| Crystal | Space group | System | Method | Isotropic ¹¹B hyperfine coupling a [MHz] | Axial ¹¹B hyperfine coupling b (A∥ = a + 2b) [MHz] | Quadrupole coupling eQVzz/h of ¹¹B [MHz] | Net spin on the atom (in its Voronoi cell) [electrons] |
|---|---|---|---|---|---|---|---|
| BN | F-43m | Ti on B's site, charge -1, spin 1, about Td symmetry, nucleus: B with 4 N at 1.56 to 1.57 Å, 3.61 Å from the atom with the most spin, mean of 6 alike | DD-PBE0 on HSE06 geometries | 0.13 | 0.55 | -0.19 | 0.001 |